ωB97M-V without VV10//ωB97X-D3(BJ) predicts that gaseous RhCp(NCMe) (name: (acetonitrile)(cyclopentadienyl)rhodium) has a μ of 2.72 D.
r2SCAN+rVV10 predicts that an In atom (in CH3In; bonded to C, and to 3 Si and 3 Co of the surface) of reacted InMe3 (split into CH3In (on Co and Si), CH3 (on Co and Si) and CH3 (on Si)) on clean CoSi₂(111) surface with Si–Co–Si trilayer termination (adsorption density 0.91 nm⁻²) (remark: other products may be lower) has an interatomic distance between bonded In and C atoms of 2.16 Å, a shortest In–Si bond length to the surface of 2.71 Å, a longest adsorbate–surface In–Si bond of 2.73 Å, a shortest In–Co bond length to the surface of 2.90 Å, a longest adsorbate–surface In–Co bond of 3.05 Å and a vertical distance above the highest heavy atom of the adsorbate-free surface of 1.5 Å.
HISS predicts that an O vacancy near the interface of HfO2 on Si(001) (2.7 Å into the amorphous HfO2 from interface 1, the upper (001) face of Si against HfO2) (remark: one site in one model; shallow levels aren't counted; a nearby site is lower; a lower state of another sort isn't counted; a lower structure may be missing) has an equilibrium charge state for any Fermi level position in the Si gap of 2 e.
ωB97M-V/SMD//B3LYP-D4 gives hydrolytic cleavage of the Ge–O bond in a Ge(OH)F₂-OSiH₃ cluster representing the oxide of SiGe in water (neat H₂O, associative path, 3 added explicit H₂O) (remark: this method missed its lab check; no saddle was found, so a constrained structure stands in for it) an electronic energy of the Ge–O bond-forming first transition state with respect to the separated reactants of -32.0 kJ mol⁻¹.
LAK on r2SCAN geometries gives an O atom (neighbours Ga at 1.83 Å (which has 4 O), Ga at 1.85 Å (5 O), Ga at 1.98 Å (4 O); 2.53 Å from the defect) at interstitial H (charge -1; as H on metal; nearest metals Ga at 1.6 Å, Ga at 2.5 Å, Zn at 2.6 Å, Ga at 2.9 Å and Ga at 3.1 Å) in amorphous Ga-Zn-O with Ga:Zn = 2:1 (remark: such values missed their lab check; a learned potential made the glass; usually not the lowest form at this charge) a NQCC C_Q for ¹⁷O of 5.73 MHz and an asymmetry parameter η of the electric field gradient tensor of 0.55.
rev-vdW-DF2 predicts that the band of the Al-N stretch of NH2 bonded to Al and Mo (mixed with the wag of NH2 bonded to Al; 2 modes per cell) at the reacting site after the step N-H* + MoO2Cl2 → N-MoO2Cl* + HCl on (101̄0) surface of AlN with one NH₂ group bonded to each outermost aluminum and one hydrogen atom to each outermost nitrogen (simulation cell of 0.9 nm²) (remark: the product may have lower forms; less sure, as it couples to atoms that were held) has an intensity-weighted mean harmonic frequency of 625 cm⁻¹.
HSE06 ΔSCF predicts that an O atom (bonded to 2 Si at 1.60 to 1.64 Å with an angle of 133°; 5.9 Å from the defect's centre; 2.5 Å into the amorphous SiO2 from the interface) at an O vacancy (charge 0; 3.4 Å into the amorphous SiO2 from the interface) in a stack of monoclinic HfO2(001) on amorphous SiO2 (remark: atoms' shifts narrowly missed their lab check; one small model of the interface; includes this model's interface dipole) has an O 1s BE shift vs. the mean BE inside defect-free m-HfO₂ of 1.42 eV.
PBEsol on HSE06 geometries gives a vacancy–B defect pair (VGa–BGa) in ZB gallium arsenide (charge -1, spin 1, about Cs symmetry, nucleus: As with 4 Ga at 2.45 to 2.48 Å, 6.87 Å from the atom with the most spin, mean of 2 alike) a ⁷⁵As NQCC of 10.8 MHz and a spin density integrated over the atom's Voronoi cell of 0.041 electrons.
r²SCAN predicts that a N–N defect pair (NO–NO) in rhombohedral lanthanum aluminate in R3̄c, #167 (charge +4, C1 symmetry, local vibrational mode: the only one, mainly a stretch of N-N) (remark: its lab check passed, but had no case like this; the structure may be metastable in r2SCAN) has a change in harmonic vibrational wavenumber upon ¹⁵N labeling of both ¹⁴N atoms in the defect of -75.9 cm⁻¹.
RPBE ΔSCF on r2SCAN+rVV10 geometries predicts that an O atom (in C12H10Co2O6; bonded to C, and to 2 Al of the surface; one of 2 alike) of reacted dicobalt hexacarbonyl tert-butylacetylene (rearranged) on clean Al(111) surface (adsorption density 0.91 nm⁻²) (remark: not checked against measurements; other products may be lower) has a ΔEB(O 1s) + Φ(adsorbate-free surface), relative to gaseous Co2(CO)6(HC≡CtBu), O bonded to C of -3.17 eV.
detailed balance with unit sticking on RPBE//rev-vdW-DF2 gives AlCl adsorbed on Al/Cu-terminated η2-CuAl(001) (axes b < c < a) (remark: the same calculation in rev-vdW-DF2 missed its lab check on binding energies) a log10 of the thermal desorption rate constant k_des in s⁻¹ at 200 °C of 1.7, a log10 of the thermal desorption rate constant k_des in s⁻¹ at 300 °C of 4.2 and a log10 of the thermal desorption rate constant k_des in s⁻¹ at 400 °C of 5.9.
LAK on r2SCAN geometries gives an O atom (bonded to 4 Zn; 3.92 Å from the defect) at interstitial H (charge -1; as a hydroxyl; nearest metals Zn at 2.4 Å, Zn at 2.7 Å, Zn at 2.7 Å, In at 2.8 Å and In at 2.9 Å) in amorphous In-Zn-O with In:Zn = 1:3 (remark: such values missed their lab check; a learned potential made the glass; it may ionize in a larger cell; metals trap two of the electrons, and in HSE06 such forms are almost never as stable as charge +1; includes a lasting rearrangement of the glass) a NQCC C_Q for ¹⁷O of 1.42 MHz.